Calculated properties

* WSi (#129), substitutional arsenic impurity at the silicon site, 1 out of 16: r2SCAN energy of substitution 0.80 eV
* Nb2O5 (niobium(V) oxide) (#2), substitutional germanium impurity at the niobium site, 1 out of 8: PET-OMat-S (machine-learned potential) energy of substitution 5.57 eV